We ran r2SCAN+D3(BJ)+SOC on La2IrAg in P4/mmm and found that its formation enthalpy is -0.4 eV per atom.

When InLuK2O4 in P2/m is calculated with DD-RSH-CAM, the calculated energy band gap is 5.8 eV.

When SrMoF6 in P312 (+1.6% biaxial strain in the (11-20) plane, other dimensions held) is calculated with r2SCAN (remark: doubtful: the cells may differ in a second way, such as a distortion that only some of them made, so their differences needn't come from the stated change), the strain energy is 0.024 meV atom⁻¹ and the mean biaxial stress (tension positive) is 1.199 GPa.

When ordered W0.5Mo0.5C in Amm2 is calculated with HSE06, the calculated energy band gap is 0.0 eV. When W0.5Mo0.5C (hexagonal, P-6m2) is measured, the band gap is 0 eV (a metal, no gap).

We ran PET-MAD-S 1.6 (machine-learned potential) on Li2LaLuTe4 in P2/m and found that its formation enthalpy is -1.5 eV per atom.

When Tl2MgBaCl6 in R-3 is calculated with GAM (remark: doubtful), the effective mass of electrons is 0.78 m_e.

We ran PBEsol on Cd2Ba2As2O in I4/mmm and found that its elastic stiffness coefficient c33 is 75.18 GPa, its elastic stiffness coefficient c44 is 14.78 GPa, its VRH Poisson's ratio is 0.286, its longitudinal acoustic velocity (polycrystalline average) is 3.515 km s⁻¹, its transverse elastic wave velocity in the polycrystal is 1.923 km s⁻¹ and its Debye temperature (elastic) is 218.4 K.

We ran r2SCAN on Mg2SnTl2Te4 in C2/m and found that its effective mass of electrons is 0.21 m_e.